DFT results

At the transition-state theory on HSE06-D3(BJ)//r2SCAN+rVV10 level, the reaction MoOCl4 → MoOCl2* + Cl* + Cl* (in which further bonds part too, opening one of the surface's Si-O bonds) on dried amorphous SiO2, with strained, exposed Si and 1.4 free OH per nm² (1.45 nm² cell, gas at 10 Pa) (remark: r2SCAN+rVV10 missed its lab check on sticking probabilities; a lower path may exist; one patch of a glass that a learned potential made; the slab has a lower form; with estimated vibrations) shows a log10 of the forward rate constant from the adsorbed state (s⁻¹) at 250 °C of 12.1.